Sr4AsBiO (I4mm) by DFT-r2SCAN -> lowest optical phonon at the zone centre (negative if imaginary) 62.10 cm⁻¹, mean electronic relative permittivity 7.352, mean lattice thermal conductivity at 300 K 1.810 W/(m K), lattice thermal conductivity across the c axis at 300 K 1.981 W/(m K), lattice thermal conductivity along the c axis at 300 K 1.468 W/(m K), mean lattice thermal conductivity at 300 K with a single isotope of each element 1.814 W/(m K)
Cs2AgI (R3m) by DFT-PBEsol -> lowest optical phonon at the zone centre (negative if imaginary) 40.08 cm⁻¹, mean electronic relative permittivity 3.759, long-wavelength refractive index (mean over directions) 1.939
CaFe2Al3 (P4/mmm), on the lattice of CaRu2Al3 by HISS -> lowest optical phonon at the zone centre (negative if imaginary) 125.3 cm⁻¹
Lu2IrNi3 (R-3m) by DFT-HSE06 -> lowest optical phonon at the zone centre (negative if imaginary) 84.54 cm⁻¹
LuZrN2 (R-3m) by MACE-MPA-0 (machine-learned potential) -> lowest optical phonon at the zone centre (negative if imaginary) 122.7 cm⁻¹
YGe3 (Cmcm), +1.6% biaxial strain in the (010) plane by MACE-MPA-0 (machine-learned potential) -> lowest optical phonon at the zone centre (negative if imaginary) -45.95 cm⁻¹
CsK3Cl4 (Cmmm), +4.5% biaxial strain in the (010) plane, other dimensions held by DFT-PBEsol -> lowest optical phonon at the zone centre (negative if imaginary) 43.81 cm⁻¹
BrF3 (Cmc21) by MACE-MPA-0+D3(BJ) (machine-learned potential) (remark: doubtful: it relaxed to a cell whose proportions differ from the given one's by over 8%) -> lowest optical phonon at the zone centre (negative if imaginary) 19.12 cm⁻¹
In2Al3P5 (I-4m2), at 1 GPa by GFN1-xTB (tight binding) -> lowest optical phonon at the zone centre (negative if imaginary) 49.03 cm⁻¹
Ca4Cu4SbAs3 (I4mm), at 5 GPa by DFT-PBEsol -> lowest optical phonon at the zone centre (negative if imaginary) 73.88 cm⁻¹
AgAuCdGeTe4 (I-4) by DFT (LDA) -> lowest optical phonon at the zone centre (negative if imaginary) 14.40 cm⁻¹
HfZrNiS4 (Cm), +2% biaxial strain in the (001) plane, other dimensions held by DFT-PBEsol -> lowest optical phonon at the zone centre (negative if imaginary) 96.66 cm⁻¹